DFT results

Within r2SCAN on HSE06 geometries, the Ti_Al–O_N pair in 2H-aluminium nitride (charge +1, spin 1/2, about Cs symmetry, nucleus: N with 3 Al at 1.88 to 1.89 Å and 1 Ti at 2.07 Å, 2.07 Å from the atom with the most spin) is found to have a quadrupole coupling eQVzz/h of ¹⁴N of 0.26 MHz and a net spin on the atom (in its Voronoi cell) of 0.033 electrons.